Task: estimate the PBEsol result for CuAl2-type AgIn2 (remark: not checked against measurements).
Answer: squared Drude plasma energy (along a) 68.3 eV² and squared Drude plasma energy (along c) 63.4 eV²

Q: What does RPBE give for epsilon1-Cu3Ge (axes labelled so that a is shorter than b) (remark: not checked against measurements)?
A: The squared Drude plasma energy (along a) is 52.2 eV², the squared Drude plasma energy (along b) is 42.7 eV² and the squared Drude plasma energy (along c) is 35.1 eV².

Task: estimate the RPBE result for LuPdAl in P-62m (remark: not checked against measurements; the lattice has imaginary phonons at 295 K in one or more functionals).
Answer: squared Drude plasma energy (along a) 14.0 eV² and squared Drude plasma energy (along c) 31.7 eV²

Task: estimate the r²SCAN result for Ti5Si3 in P63/mcm (remark: not checked against measurements).
Answer: squared Drude plasma energy (along a) 5.07 eV² and squared Drude plasma energy (along c) 9.47 eV²

Task: estimate the r²SCAN result for L10 TiGa (remark: not checked against measurements).
Answer: squared Drude plasma energy (along a) 28.6 eV² and squared Drude plasma energy (along c) 19.5 eV²

Q: What does r²SCAN with spin–orbit coupling give for C15 Al2Y (remark: not checked against measurements)?
A: The squared Drude plasma energy is 13.8 eV².

Q: What does r²SCAN with spin–orbit coupling give for LuRh3B2 in P6/mmm (remark: not checked against measurements)?
A: The squared Drude plasma energy (along a) is 7.83 eV² and the squared Drude plasma energy (along c) is 57.6 eV².

Task: estimate the PBEsol result for MnP-type NiSi in Pnma (remark: not checked against measurements).
Answer: squared Drude plasma energy (along a) 31.9 eV², squared Drude plasma energy (along b) 29.9 eV² and squared Drude plasma energy (along c) 23.9 eV²

Task: estimate the r²SCAN with spin–orbit coupling result for half-Heusler MgAuSn (remark: not checked against measurements).
Answer: squared Drude plasma energy 40.7 eV²

Task: estimate the RPBE result for CaF2-type PtGa2 (remark: not checked against measurements).
Answer: squared Drude plasma energy 61.5 eV²

Q: What does r²SCAN give for Li2AuGa in F-43m (remark: not checked against measurements)?
A: The squared Drude plasma energy is 61.6 eV².

Task: estimate the RPBE result for Al5W in P6322 (remark: not checked against measurements).
Answer: squared Drude plasma energy (along a) 16.3 eV² and squared Drude plasma energy (along c) 11.7 eV²

Task: estimate the RPBE result for MgIn3 in Pm-3m (remark: not checked against measurements).
Answer: squared Drude plasma energy 68.8 eV²

Q: What does r²SCAN give for ZrGa2-type Al2Ti (axes labelled so that a is shorter than b) (remark: not checked against measurements)?
A: The squared Drude plasma energy (along a) is 16.9 eV², the squared Drude plasma energy (along b) is 12.1 eV² and the squared Drude plasma energy (along c) is 9.25 eV².

Q: What does PBEsol give for B2 IrAl (remark: not checked against measurements)?
A: The squared Drude plasma energy is 19.4 eV².

Q: What does RPBE give for gamma-MoNi3 (axes labelled so that a is shorter than b) (remark: not checked against measurements)?
A: The squared Drude plasma energy (along a) is 6.79 eV², the squared Drude plasma energy (along b) is 28.5 eV² and the squared Drude plasma energy (along c) is 5.21 eV².

Task: estimate the r²SCAN result for L21 Cu2ScAl (remark: not checked against measurements).
Answer: squared Drude plasma energy 26.6 eV²

Task: estimate the r²SCAN result for YPd in Cmcm (remark: not checked against measurements).
Answer: squared Drude plasma energy (along a) 22.6 eV², squared Drude plasma energy (along b) 13.1 eV² and squared Drude plasma energy (along c) 32.6 eV²

Task: estimate the PBEsol result for SrCu2Ga in R-3m (remark: not checked against measurements).
Answer: squared Drude plasma energy (along a) 46.4 eV² and squared Drude plasma energy (along c) 8.78 eV²

Q: What does RPBE give for B19 MoPt (remark: not checked against measurements)?
A: The squared Drude plasma energy (along a) is 26.0 eV², the squared Drude plasma energy (along b) is 35.2 eV² and the squared Drude plasma energy (along c) is 12.1 eV².

Task: estimate the r²SCAN with spin–orbit coupling result for Ag2ScAl in Fm-3m (remark: not checked against measurements).
Answer: squared Drude plasma energy 23.5 eV²

Task: estimate the PBEsol result for NiAs-type CuSn (remark: not checked against measurements).
Answer: squared Drude plasma energy (along a) 72.7 eV² and squared Drude plasma energy (along c) 57.6 eV²

Q: What does PBEsol give for D023 Al3Zr in I4/mmm (D023 structure) (remark: not checked against measurements)?
A: The squared Drude plasma energy (along a) is 22.5 eV² and the squared Drude plasma energy (along c) is 11.7 eV².

Task: estimate the RPBE result for B27-TiB (remark: not checked against measurements).
Answer: squared Drude plasma energy (along a) 10.3 eV², squared Drude plasma energy (along b) 31.5 eV² and squared Drude plasma energy (along c) 12.2 eV²